A Zn atom (in C2H5Zn; bonded to C, and to 2 O of the surface) of reacted ZnEt2 (split into C2H5Zn (on O) and C2H5 (on Zn)) on hydroxylated wurtzite ZnO(0001), with 5.6 bridging OH per nm² (coverage 0.92 per nm²) was studied in r2SCAN ΔSCF on r2SCAN+rVV10 geometries (remark: not checked against measurements; the slab has an unscreened polarization field; other products may be lower), where its core-level Zn 2p3/2 binding-energy shift (relative to Zn bonded to 2 C in gaseous ZnEt2) equals -3.61 eV, its initial-state part of the Zn 2p3/2 shift (relative to Zn bonded to 2 C in gaseous ZnEt2) equals -2.69 eV and its final-state (screening) part of the Zn 2p3/2 shift (relative to Zn bonded to 2 C in gaseous ZnEt2) equals -0.92 eV.